Computed values

Compound; Case; Method; Remark; Result
the reaction BH3* → BH2* + H* on Ir(111) precovered with 13.6 F per nm²; 1.03 nm² cell; r2SCAN+rVV10//rev-vdW-DF2; not checked against measurements; ΔEr (each adsorbed species calculated separately) -1.55 eV
reaction TiCpCl3* → Ti(cyclo[CCHCHCHCH])Cl3* + H* on Si-terminated C49-TiSi2(021) (axes a < c < b); -; rev-vdW-DF2; this method puts whole depositions too far uphill; ΔEr (each adsorbed species calculated separately) -0.80 eV
surface reaction COH(ads) → CO(ads) + H(ads) on ScSi(010) with mixed Sc/Si termination (c < a < b); -; r2SCAN+rVV10//rev-vdW-DF2; "not checked against measurements; the program warned about an electronic state"; ΔEr (each adsorbed species calculated separately) -1.42 eV
bare Mo(110) slab; "reaction C4H9S* + H2O → BuSH + OH* at a full inhibitor layer of butanethiol (bound by BuSH → C4H9S* + ½ H2; 5.9 per nm²), lateral cell area: 1.54 nm²"; r2SCAN+rVV10; this method missed its lab check on layers' densities and losses; "ΔEr for forming the adsorbed products from the non-interacting reactants 0.27 eV; reaction energy from the separated reactants to the separated products 1.65 eV; ΔE_des (gaseous product) 1.38 eV"